Calculated properties

compound; space group; system; functional; isomer shift against CaSnO3 or SnO2 (Sn) [mm/s]; quadrupole splitting (Sn) [mm/s]; field gradient Vzz (Sn) [×10²¹ V/m²]; field gradient's asymmetry (Sn)
SrLa2Sn2; P4/mbm; 119Sn Mössbauer spectrum; r²SCAN; 1.94; -0.88; 9.48; 0.87
BaIn2SnBr6; R3; 119Sn Mössbauer spectrum; r²SCAN+rVV10; 3.98; 0.35; -4.22; 0.00